Task: estimate the HSE06 result for ZnCuPd₃ [Cmcm, no. 63] (remark: doubtful: it includes the strain energy of another functional's geometry).
Answer: enthalpy of formation -0.45 eV atom⁻¹

Q: What does r²SCAN+rVV10 give for AuAsO₃ [C2/m, no. 12] (remark: doubtful: it includes the strain energy of another functional's geometry)?
A: The enthalpy of formation is -0.91 eV atom⁻¹.

Task: estimate the r2SCAN result for ReFeP [Pnma] (remark: doubtful: it includes the strain energy of another functional's geometry).
Answer: enthalpy of formation -0.26 eV atom⁻¹

Q: What does r2SCAN give for Zr2N2O [I4/mmm]?
A: The enthalpy of formation is -2.36 eV atom⁻¹.

Q: What does r2SCAN give for CaMgAu4In2 [R-3m]?
A: The enthalpy of formation is -0.53 eV atom⁻¹.

Q: What does HSE06 give for Cu₃W₃MoYO₁₂ [R-3, no. 148]?
A: The enthalpy of formation is -1.71 eV atom⁻¹.

Q: What does r²SCAN-L give for FeKS₃ [R-3m, no. 166]?
A: The enthalpy of formation is -0.60 eV atom⁻¹.

Q: What does PBEsol give for Ta2Rh [I4/mcm]?
A: The enthalpy of formation is -0.30 eV atom⁻¹.